r²SCAN gives a film with its surfaces parallel to the (100) planes of YAu (≈11 Å thick, Au → Co substitution at the outermost Au sites) a calculated bandgap of 0.00 eV.
r²SCAN gives the (110) surface of Ca2PtPd (Fm-3m) (9.7 Å film) an average nearest-neighbour interatomic distance of 2.902 Å, a slab thickness between the outermost nuclei of 7.609 Å and a minimum interatomic distance of 2.869 Å.